formula	space group	case	method	work function Φ [eV]
(001) B₂CuNb₅ surface	I4/mcm	-	r2SCAN	4.41
TbCoC	P42/mmc	(101) surface	r2SCAN	2.94
Rh2WO6	P42/mnm	(110) surface	r2SCAN	5.88
V11Ge8	Pnma	(001) surface	r2SCAN	4.09
(110) Co₂SnTi surface	P4/mmm	-	r2SCAN	4.36
(211) AuZr surface	P4/mmm	-	r2SCAN	3.83
HfGaGe	Cmcm	(021) surface	r2SCAN+rVV10	4.25
(110) Ga₉La₂Ru₃ surface	Cmcm	-	r2SCAN	4.27
(100) Sc₅Se₂ surface	C2/c	-	r2SCAN	3.21
(110) AlAu₂ surface	Pnma	-	r2SCAN	4.75
(011̄3) tin ditelluride surface	P3̄m1	-	r2SCAN+rVV10	5.00
(110) Co₂SnV surface	Fm3̄m	no spin	r2SCAN	4.62